HoTlS₂ (R3̄m); PBEsol, with HSE06's band energies; μ_n (∥ c): 23 cm²/(V s)